Simulation summary

crystal & system & method & remark & result \\
\hline
amorphous In-Ga-Zn oxide (In:Ga:Zn = 2:1:1) & O atom (bonded to 2 In, 1 Ga and 1 Zn; 2.88 Å from the defect) at interstitial H (charge +1; as a hydroxyl; nearest metals In at 2.5 Å, Ga at 2.7 Å, In at 2.7 Å, In at 2.8 Å and In at 3.1 Å) & HSE06 on r2SCAN geometries & such values missed their lab check; a learned potential made the glass & ¹⁷O quadrupolar coupling constant C_Q -1.05 MHz \\
amorphous indium gallium oxide with an atomic In:Ga ratio of 1:1 & O atom (bonded to 3 In at 2.01 to 2.21 Å), melt-quench model no. 4, without defects & r2SCAN with semicore states & such values missed their lab check; a learned potential made the glass & ¹⁷O quadrupolar coupling constant C_Q 5.82 MHz \\
amorphous InGaZnO4 & O atom (bonded to 1 In, 1 Ga and 1 Zn; 3.69 Å from the defect) at an O vacancy (charge 0; the missing O was bonded to 1 In and 2 Ga; nearest metals Ga at 1.9 Å, In at 2.2 Å, Ga at 3.0 Å, In at 3.0 Å and Zn at 3.5 Å) & LAK on r2SCAN geometries & such values missed their lab check; a learned potential made the glass; includes a lasting rearrangement of the glass & ¹⁷O quadrupolar coupling constant C_Q 3.79 MHz \\
amorphous 1:3:2 indium-gallium-zinc oxide & O atom (bonded to 1 In and 2 Ga; 3.39 Å from the defect) at an O vacancy (charge 0; the missing O was bonded to 3 Ga; nearest metals Ga at 1.4 Å, Ga at 1.7 Å, Ga at 1.9 Å, Zn at 3.5 Å and Zn at 3.5 Å) & LAK on r2SCAN geometries & such values missed their lab check; a learned potential made the glass; the sign means little, as η is near 1 & ¹⁷O quadrupolar coupling constant C_Q -3.40 MHz \\
amorphous In-Zn oxide (In:Zn = 1:3) & O atom (bonded to 1 In and 2 Zn; 3.35 Å from the defect) at an O vacancy (charge 0; the missing O was bonded to 1 In and 3 Zn; nearest metals Zn at 1.7 Å, In at 1.9 Å, Zn at 1.9 Å, Zn at 2.2 Å and Zn at 3.0 Å) & r2SCAN & such values missed their lab check; a learned potential made the glass; it may ionize in a larger cell & ¹⁷O quadrupolar coupling constant C_Q 5.11 MHz; EFG tensor asymmetry 0.69 \\
amorphous Ga$_2$O$_3$ & O atom (bonded to 3 Ga; 2.65 Å from the defect) (the lower in coupling of 2 such) at interstitial H (charge -1; as H on metal; nearest metals Ga at 1.6 Å, Ga at 2.8 Å, Ga at 2.9 Å, Ga at 3.0 Å and Ga at 3.2 Å) & HSE06 on r2SCAN geometries & such values missed their lab check; a learned potential made the glass; usually not the lowest form at this charge; the sign means little, as η is near 1 & ¹⁷O quadrupolar coupling constant C_Q 5.17 MHz \\
amorphous In-Ga-Zn oxide (In:Ga:Zn = 1:2:1) & O atom (bonded to 1 In and 2 Ga at 1.88 to 2.04 Å), defect-free, quenched sample 4 & HSE06 on r2SCAN geometries & such values missed their lab check; a learned potential made the glass & ¹⁷O quadrupolar coupling constant C_Q 3.74 MHz \\
amorphous 1:1:4 indium-gallium-zinc oxide & O atom (bonded to 2 Ga and 2 Zn; 3.33 Å from the defect) at interstitial H (charge +1; as a hydroxyl; nearest metals Zn at 2.4 Å, Ga at 2.5 Å, Zn at 2.7 Å, Zn at 2.7 Å and Zn at 2.7 Å) & HSE06 on r2SCAN geometries & such values missed their lab check; a learned potential made the glass; includes a lasting rearrangement of the glass & ¹⁷O quadrupolar coupling constant C_Q 2.56 MHz \\
amorphous indium zinc oxide with an atomic In:Zn ratio of 5:1 & O atom (neighbours In at 2.06 Å (which has 6 O), In at 2.09 Å (5 O), In at 2.11 Å (6 O); 2.67 Å from the defect) at an O vacancy holding one H (charge -1; as H on metal; the missing O was bonded to 3 In; nearest metals In at 1.9 Å, In at 2.0 Å, In at 2.4 Å, In at 2.7 Å and Zn at 4.0 Å) & r2SCAN & such values missed their lab check; a learned potential made the glass; the structure isn't a minimum in HSE06; it may ionize in a larger cell; metals trap two of the electrons, and in HSE06 such forms are almost never as stable as charge +1 & ¹⁷O quadrupolar coupling constant C_Q 3.82 MHz; EFG tensor asymmetry 0.59 \\
amorphous 1:4:1 indium-gallium-zinc oxide & O atom (bonded to 3 Ga and 1 Zn; to 2 Ga and 2 Zn without the defect; 3.97 Å from the defect) at an O vacancy holding one H (charge -1; as H on metal; the missing O was bonded to 3 Ga; nearest metals Ga at 1.8 Å, Ga at 2.0 Å, Ga at 2.3 Å, In at 2.8 Å and Ga at 2.9 Å) & r2SCAN & such values missed their lab check; a learned potential made the glass; metals trap two of the electrons, and in HSE06 such forms are almost never as stable as charge +1; includes a lasting rearrangement of the glass & ¹⁷O quadrupolar coupling constant C_Q -3.33 MHz; EFG tensor asymmetry 0.48 \\
amorphous 10:1:1 indium-gallium-zinc oxide & O atom (bonded to 4 In; 3.27 Å from the defect) at interstitial H (charge -1; as a hydroxyl; nearest metals In at 2.6 Å, In at 2.6 Å, In at 2.6 Å, In at 2.7 Å and In at 3.4 Å) & r2SCAN & such values missed their lab check; a learned potential made the glass; it may ionize in a larger cell; metals trap two of the electrons, and in HSE06 such forms are almost never as stable as charge +1; the sign means little, as η is near 1 & ¹⁷O quadrupolar coupling constant C_Q 2.47 MHz; EFG tensor asymmetry 0.90 \\
amorphous indium zinc oxide with an atomic In:Zn ratio of 1:2 & O atom (bonded to 2 In and 2 Zn at 1.94 to 2.34 Å), melt-quench model no. 2, without defects & HSE06 on r2SCAN geometries & such values missed their lab check; a learned potential made the glass; the sign means little, as η is near 1 & ¹⁷O quadrupolar coupling constant C_Q -2.21 MHz \\
amorphous indium zinc oxide with an atomic In:Zn ratio of 1:1 & O atom (bonded to 3 In and 1 Zn at 2.05 to 2.20 Å), melt-quench model no. 2, without defects & HSE06 on r2SCAN geometries & such values missed their lab check; a learned potential made the glass & ¹⁷O quadrupolar coupling constant C_Q 1.28 MHz \\
amorphous indium gallium oxide with an atomic In:Ga ratio of 3:1 & O atom (bonded to 2 In and 1 Ga; to 3 In and 1 Ga without the defect; 2.86 Å from the defect) at interstitial H (charge -1; as H on metal; nearest metals In at 1.8 Å, In at 1.9 Å, Ga at 2.8 Å, Ga at 3.2 Å and In at 3.5 Å) & LAK on r2SCAN geometries & such values missed their lab check; a learned potential made the glass; usually not the lowest form at this charge & ¹⁷O quadrupolar coupling constant C_Q 3.64 MHz \\
amorphous 3:1:2 indium-gallium-zinc oxide & O atom (bonded to 3 In; 3.32 Å from the defect) at interstitial H (charge +1; as a hydroxyl; nearest metals In at 2.6 Å, In at 2.6 Å, In at 2.7 Å, Ga at 2.8 Å and Ga at 2.9 Å) & LAK on r2SCAN geometries & such values missed their lab check; a learned potential made the glass & ¹⁷O quadrupolar coupling constant C_Q 4.10 MHz \\
amorphous 5:1:6 indium-gallium-zinc oxide & O atom (bonded to 1 In, 1 Ga and 1 Zn; 3.91 Å from the defect) at an O vacancy holding two H (charge +2; as one H on metal and a hydroxyl; the missing O was bonded to 2 In and 1 Ga; nearest metals Ga at 1.7 Å, In at 2.1 Å, Zn at 3.2 Å, In at 3.3 Å and Zn at 3.4 Å) & LAK on r2SCAN geometries & such values missed their lab check; a learned potential made the glass & ¹⁷O quadrupolar coupling constant C_Q -4.61 MHz \\